{"formula": "MgAlON", "sg": "Pca2₁", "xc": "DD-RSH-CAM", "calculated Eg^dir − Eg (DD-RSH-CAM) [eV]": 0.00}
{"formula": "Sr3Ga3TaSi2O14", "sg": "P321", "xc": "DD-RSH-CAM with spin-orbit coupling", "calculated Eg^dir − Eg (DD-RSH-CAM) [eV]": 0.10}